Simulation summary

O-terminated TiN(111) with 1 ML O on the sites of the next N layer and H on 1/3 of the O atoms, reaction O-H* + Hf(NMe2)4 → O-Hf(NMe2)3* + HNMe2 (with further changes of bonds; Hf(NMe2)4 = tetrakis(dimethylamido)hafnium), 0.93 nm² cell, gas at 10 Pa
functional: transition-state theory on r²SCAN+rVV10
remark: this method missed its lab check on sticking probabilities; a lower, reacted state exists; an upper limit; no saddle was found
log10 of the reaction probability per collision (250 °C): 0.0

bare Mo(110), reaction SiH2(NEt2)2 → SiH(NEt2)2* + H* (SiH2(NEt2)2 = bis(diethylamino)silane), 1.12 nm² cell, gas at 10 Pa
functional: transition-state theory on r²SCAN+rVV10
remark: this method missed its lab check on sticking probabilities; an upper limit; no saddle was found
log10 of the reaction probability per collision (250 °C): 0.0